{"compound": "Hf2ZrC3", "space_group": "Fmmm", "method": "PBEsol", "density of states within about 0.4 eV of the Fermi energy [states/eV per atom]": 0.143}